Relaxed structures from a DFT study of acetic acid adsorbed on bare ZrN(100)

They can include metastable forms and reference structures, such as a clean host or a free molecule. Learned potentials proposed many of the starting structures, and made any amorphous part.

A slab (C2H4N52O2Zr52), relaxed in vdW-DF2 with the first 52 atoms held:
112
Lattice="11.9497 0 0 0 11.9497 0 0 0 28.672" pbc="T T F"
N 0 0 5.12
Zr 2.298 0.46 5.12
N 4.596 0.92 5.12
Zr 6.894 1.379 5.12
N 9.192 1.838 5.12
Zr 11.49 2.298 5.12
N 1.838 2.758 5.12
Zr 4.137 3.217 5.12
N 6.435 3.677 5.12
Zr 8.733 4.137 5.12
N 11.03 4.596 5.12
Zr 1.379 5.056 5.12
N 3.677 5.515 5.12
Zr 5.975 5.975 5.12
N 8.273 6.435 5.12
Zr 10.571 6.894 5.12
N 0.92 7.353 5.12
Zr 3.217 7.813 5.12
N 5.515 8.273 5.12
Zr 7.813 8.733 5.12
N 10.111 9.192 5.12
Zr 0.46 9.651 5.12
N 2.758 10.111 5.12
Zr 5.056 10.571 5.12
N 7.353 11.03 5.12
Zr 9.651 11.49 5.12
Zr 0 0 7.464
N 2.298 0.46 7.464
Zr 4.596 0.92 7.464
N 6.894 1.379 7.464
Zr 9.192 1.838 7.464
N 11.49 2.298 7.464
Zr 1.838 2.758 7.464
N 4.137 3.217 7.464
Zr 6.435 3.677 7.464
N 8.733 4.137 7.464
Zr 11.03 4.596 7.464
N 1.379 5.056 7.464
Zr 3.677 5.515 7.464
N 5.975 5.975 7.464
Zr 8.273 6.435 7.464
N 10.571 6.894 7.464
Zr 0.92 7.353 7.464
N 3.217 7.813 7.464
Zr 5.515 8.273 7.464
N 7.813 8.733 7.464
Zr 10.111 9.192 7.464
N 0.46 9.651 7.464
Zr 2.758 10.111 7.464
N 5.056 10.571 7.464
Zr 7.353 11.03 7.464
N 9.651 11.49 7.464
Zr 2.333 0.466 9.809
N 4.601 0.92 9.846
Zr 6.877 1.36 9.82
Zr 11.477 2.296 9.815
Zr 4.141 3.185 9.812
Zr 8.736 4.114 9.816
Zr 1.379 5.056 9.815
Zr 5.976 5.975 9.812
Zr 10.57 6.888 9.812
Zr 3.219 7.819 9.814
Zr 7.809 8.751 9.814
Zr 0.463 9.649 9.813
Zr 5.066 10.608 9.819
Zr 9.627 11.505 9.803
N 0.002 0.001 9.871
N 9.181 1.834 9.898
N 1.835 2.753 9.863
N 6.433 3.667 9.87
N 11.028 4.59 9.857
N 3.68 5.505 9.859
N 8.272 6.433 9.861
N 0.921 7.354 9.851
N 5.516 8.287 9.865
N 10.11 9.203 9.862
N 2.769 10.118 9.865
N 7.354 11.034 9.896
N 6.861 1.392 12.082
Zr 1.834 2.762 12.071
N 4.131 3.221 12.149
Zr 6.429 3.69 12.071
Zr 11.025 4.597 12.074
Zr 3.676 5.524 12.066
Zr 8.269 6.437 12.068
Zr 0.925 7.353 12.071
Zr 5.516 8.261 12.071
Zr 10.125 9.184 12.064
Zr 2.759 10.106 12.074
N 9.68 11.477 12.089
Zr 0.007 11.945 12.062
N 2.304 0.461 12.154
Zr 9.2 1.833 12.224
N 11.485 2.29 12.184
N 8.728 4.129 12.177
N 1.379 5.056 12.184
N 5.973 5.975 12.191
N 10.572 6.89 12.185
N 3.219 7.818 12.19
N 7.819 8.739 12.178
N 0.464 9.651 12.187
N 5.065 10.579 12.157
Zr 7.358 11.023 12.225
Zr 4.581 0.933 12.342
H 4.595 1.005 14.281
O 8.825 1.444 14.414
O 7.663 11.446 14.402
C 8.147 0.522 14.996
C 7.858 0.671 16.477
H 6.828 1.029 16.576
H 8.532 1.389 16.939
H 7.92 11.654 16.975
